Computed values

DFT-r2SCAN gives Nb3SiC (space group #63) a volume per atom of 14.4 Å³ per atom.
DFT-HSE06 predicts that Al4SnSb2Se (space group #121) has a calculated E_g of 1.52 eV.
DFT-r2SCAN predicts that SrTc4As2 (space group #65) has an electrical resistivity due to phonon scattering at 300 K in the direction of highest conductivity (r²SCAN plus any spin-orbit coupling correction) of 30.78 uOhm cm.
DFT-r2SCAN predicts that CoSn (space group P6/mmm) has a shear elastic modulus of 65 GPa and a modulus of elasticity of 163 GPa.